compound, space group, method, result
Sc4SnN2Se, P-6m2, MACE-MPA-0 (machine-learned potential), elastic stiffness coefficient c44 78.49 GPa; Poisson's ratio (Voigt–Reuss–Hill average) 0.224; isotropic aggregate VP 6.443 km s⁻¹; isotropic aggregate VS 3.844 km s⁻¹; Debye temperature derived from elastic moduli 498.0 K
kesterite Cu2CdGeS4, I-4, PET-OMat-S (machine-learned potential), elastic stiffness coefficient c44 37.69 GPa; highest phonon frequency at q = 0 for the cell used in the calculation 332.8 cm⁻¹; Poisson's ratio (Voigt–Reuss–Hill average) 0.321; isotropic aggregate VP 4.815 km s⁻¹; isotropic aggregate VS 2.471 km s⁻¹; Debye temperature derived from elastic moduli 301.8 K
TaWN, P4/nmm, PET-OMAD-S (machine-learned potential), elastic stiffness coefficient c44 151.9 GPa; Poisson's ratio (Voigt–Reuss–Hill average) 0.283; isotropic aggregate VP 5.608 km s⁻¹; isotropic aggregate VS 3.084 km s⁻¹; Debye temperature derived from elastic moduli 443.7 K
Ag2InGaSe4, I-42m, SevenNet-l3i5 (machine-learned potential), elastic stiffness coefficient c44 17.89 GPa; Poisson's ratio (Voigt–Reuss–Hill average) 0.365; isotropic aggregate VP 3.453 km s⁻¹; isotropic aggregate VS 1.592 km s⁻¹; Debye temperature derived from elastic moduli 177.1 K
In4NPSb2, I-4, PET-OMat-S (machine-learned potential), "elastic stiffness coefficient c44 34.66 GPa; highest phonon frequency at q = 0 for the cell used in the calculation 441.4 cm⁻¹; Poisson's ratio (Voigt–Reuss–Hill average) 0.294; hardness (Vickers, empirical estimate) 3.820 GPa; isotropic aggregate VP 3.917 km s⁻¹; isotropic aggregate VS 2.115 km s⁻¹"
La2AgGa3, P3m1, PET-OMAD-S (machine-learned potential), elastic stiffness coefficient c44 38.07 GPa; Poisson's ratio (Voigt–Reuss–Hill average) 0.298; isotropic aggregate VP 3.739 km s⁻¹; isotropic aggregate VS 2.007 km s⁻¹; Debye temperature derived from elastic moduli 235.4 K
TaSiGe, P4/nmm, PET-OMAD-S (machine-learned potential), elastic stiffness coefficient c44 102.3 GPa; Poisson's ratio (Voigt–Reuss–Hill average) 0.260; isotropic aggregate VP 5.341 km s⁻¹; isotropic aggregate VS 3.042 km s⁻¹; Debye temperature derived from elastic moduli 400.8 K
Ba4N2BrI, R-3m, PET-MAD-S 1.6 (machine-learned potential), elastic stiffness coefficient c44 22.60 GPa; Poisson's ratio (Voigt–Reuss–Hill average) 0.284; isotropic aggregate VP 3.478 km s⁻¹; isotropic aggregate VS 1.910 km s⁻¹; Debye temperature derived from elastic moduli 202.8 K
K2Ca2BiAs, P4mm, MACE-MPA-0+D3(BJ) (machine-learned potential), elastic stiffness coefficient c44 9.30 GPa; Poisson's ratio (Voigt–Reuss–Hill average) 0.289; isotropic aggregate VP 3.549 km s⁻¹; isotropic aggregate VS 1.932 km s⁻¹; Debye temperature derived from elastic moduli 196.7 K
Pd5Au, P4/mmm, DFT (PBEsol), elastic stiffness coefficient c44 76.81 GPa; Poisson's ratio (Voigt–Reuss–Hill average) 0.383; isotropic aggregate VP 4.448 km s⁻¹; isotropic aggregate VS 1.940 km s⁻¹; Debye temperature derived from elastic moduli 264.8 K
V4AuC2S, P-6m2, MACE-MPA-0 (machine-learned potential), elastic stiffness coefficient c44 61.79 GPa; Poisson's ratio (Voigt–Reuss–Hill average) 0.322; isotropic aggregate VP 5.883 km s⁻¹; isotropic aggregate VS 3.015 km s⁻¹; Debye temperature derived from elastic moduli 441.9 K
TiTa2Mo5, I4/mmm, DFT (PBEsol), elastic stiffness coefficient c44 61.36 GPa; Poisson's ratio (Voigt–Reuss–Hill average) 0.351; isotropic aggregate VP 5.435 km s⁻¹; isotropic aggregate VS 2.604 km s⁻¹; Debye temperature derived from elastic moduli 347.4 K
In2Ga2AlP5, I-4m2, PET-OMat-S (machine-learned potential), "elastic stiffness coefficient c44 50.80 GPa; Poisson's ratio (Voigt–Reuss–Hill average) 0.264; hardness (Vickers, empirical estimate) 5.883 GPa; isotropic aggregate VP 5.520 km s⁻¹; isotropic aggregate VS 3.127 km s⁻¹; Debye temperature derived from elastic moduli 364.2 K"
BaCuGe3, I4mm, SevenNet-0 (machine-learned potential), elastic stiffness coefficient c44 12.42 GPa; highest phonon frequency at q = 0 for the cell used in the calculation 153.3 cm⁻¹; Poisson's ratio (Voigt–Reuss–Hill average) 0.383; isotropic aggregate VP 3.265 km s⁻¹; isotropic aggregate VS 1.422 km s⁻¹; Debye temperature derived from elastic moduli 171.3 K
CaSr3Zn2, P4mm, SevenNet-0 (machine-learned potential), elastic stiffness coefficient c44 7.03 GPa; Poisson's ratio (Voigt–Reuss–Hill average) 0.300; isotropic aggregate VP 2.901 km s⁻¹; isotropic aggregate VS 1.550 km s⁻¹; Debye temperature derived from elastic moduli 155.2 K
Sc2RuNi, P4/mmm, hybrid DFT (HSE06), elastic stiffness coefficient c44 51.86 GPa; Poisson's ratio (Voigt–Reuss–Hill average) 0.284; isotropic aggregate VP 5.790 km s⁻¹; isotropic aggregate VS 3.177 km s⁻¹; Debye temperature derived from elastic moduli 418.4 K